First-principles data

Hf2SnSO5, 2D form by RPBE (remark: doubtful: it includes the strain energy of another functional's geometry) => mixing enthalpy ΔH_mix with respect to Hf2SnS6 and Hf2SnO6 in the same 2D structure 42.91 meV per atom